First-principles data

According to SevenNet-0 (machine-learned potential), the (100) surface of Fe2B (space group I4/mcm) (7.5 Å film) has a specific surface energy of 3.10 J/m2.

At the DFT (LDA) level, Ga substituting for Al (6-fold site) in CaY2Cu2Al7 (space group R-3m) (1 in 28) (remark: doubtful: it includes the strain energy of another functional's geometry) shows a ΔE_sub of -0.12 eV.

At the rVV10 level, TaW3S5Te3 (space group Pm, No. 6) shows a D(E) averaged from about 0.4 eV below to about 0.4 eV above EF of 0.409 states/eV per atom.

At the optPBE-vdW level, Nb replacing Hf (site 2 of 2) in Hf4GaSnN2 (space group P-6m2, No. 187) (1 out of 16) shows a D(E) averaged from about 0.4 eV below to about 0.4 eV above EF of 0.393 states/eV per atom.

According to DFT-PBEsol, neutral Zn on the Ag site (site 1 of 7) in AuAg14Zn (space group Amm2, No. 38) (32-atom cell, μi = μi(pure element)) has a defect formation enthalpy ΔHf of -0.16 eV.

According to DFT-r2SCAN, Ir replacing Co in Co2NiAgAl4 (space group C2/m, No. 12) (1 out of 8) has a ΔE_sub of -1.02 eV.

According to DFT-r2SCAN, neutral Ta on the vanadium site in Ta2V3W (space group R-3m, No. 166) (24 atoms/cell) has an average outward relaxation of the first-neighbor shell around the defect of 0.049 Å and a largest atomic shift in the host crystal of 0.051 Å.

According to DFT-r2SCAN, Y4HfN5 (space group I4/m, No. 87) has a lattice parameter along the a axis of 7.597 Å and a cell length c of 4.811 Å.

According to DFT-PBEsol, the (110) surface of Li4IrO5 (space group I4/m, No. 87) (d_slab = 9.4 Å) has a D(E) averaged from about 0.2 eV below to about 0.2 eV above EF of 0.574 states/eV per atom.

According to MS-PBEl, Cr2Pd9Sb (space group P4/mmm, No. 123) has a D(E) averaged from about 0.4 eV below to about 0.4 eV above EF of 0.909 states/eV per atom, a spin polarisation of the electronic states near the Fermi level of 41.92 % and a highest spin magnetic moment among all atomic sites of 3.286 Bohr magnetons.

At the DFT-HSE06 level, Zr2Sn (space group I4/mcm) shows a D(E) averaged from about 0.2 eV below to about 0.2 eV above EF of 0.298 states/eV per atom.

At the DFT-HSE06 level, the (100) surface of HfTaAu (space group P4/nmm) (8.6 Å film) shows a D(E) averaged from about 0.2 eV below to about 0.2 eV above EF of 0.618 states/eV per atom.

At the DFT-PBEsol level, L12 Pd3Sn (space group Pm-3m, No. 221) shows a formation energy of -0.54 eV atom⁻¹.

At the DFT-PBEsol level, Nb17ReN18 (space group R3m, No. 160) shows a D(E) averaged from about 0.4 eV below to about 0.4 eV above EF of 0.205 states/eV per atom.

According to DFT-r2SCAN, the (010) surface of Ba2ThCu2S5 (space group C2/m, No. 12) (d_slab = 4.1 Å) has a theoretical smallest direct gap of 2.057 eV.

At the DFT (LDA) level, the (100) surface of InBi (space group P4/nmm) (9.8 Å film) shows a work function Φ of 4.25 eV.

According to HSE03, the (100) surface of YNiGe2 (space group Cmcm, No. 63) (d_slab = 10.1 Å) has a work function Φ of 4.13 eV.

At the r2SCAN+rVV10 level, Cr replacing Sn in Ba4PbSn3O12 (space group Im-3m, No. 229) (1 out of 6) shows a total spin magnetic moment of the cell of 2 Bohr magnetons and a highest spin magnetic moment among all atomic sites of 1.869 Bohr magnetons.

According to BLYP, Cd3Hg3S2Se4 (space group P1, No. 1) (remark: doubtful: it includes the strain energy of another functional's geometry) has a Cd3SSe2–Hg3SSe2 mixing energy (Cc endmembers as reference) of 2.184 meV/atom.

At the HSE03 level, the (100) surface of Ag2AlBSe4 (space group I-4, No. 82) (d_slab = 5.8 Å) shows a theoretical smallest direct gap of 2.364 eV.

According to r2SCAN+rVV10, Ca4Tl4S4BrCl3 (space group R3m, No. 160) has a direction-averaged hole mass mh (harmonic mean) of 0.668 m₀ and a CaTlSCl–CaTlSBr mixing energy (R3m endmembers as reference) of 0.599 meV/atom.

According to vdW-DF3-opt1, LiMgLa2Au4Zn4 (space group C2/m, No. 12) has a V/N of 19.6 Å³/atom.

According to DFT-r2SCAN, Ta2Mo (space group I4/mmm) has a lattice parameter along the a axis of 3.230 Å and a cell length c of 9.840 Å.

According to DFT-r2SCAN, an atomically thin sheet of Hf4TiSSe9 has a lattice parameter along the a axis of 3.731 Å, a unit cell dimension b of 16.20 Å and a vertical height h between the lowest and highest atoms of 3.238 Å.